DFT results

crystal, symmetry, system, functional, Ir solution enthalpy [eV], Ir solution enthalpy at saturation [eV], relaxation volume of the Ir solute [Å³]
C49 TiSi2, No. 63, dilute Ir impurity, r2SCAN, -0.54, 1.15, 2.6
ScHf6N8, Fm-3m, dilute Ir solute, r2SCAN, 1.88, 2.22, -2.6
Hf6CN2, No. 162, dilute Ir impurity, r2SCAN, 0.41, 2.75, 16.5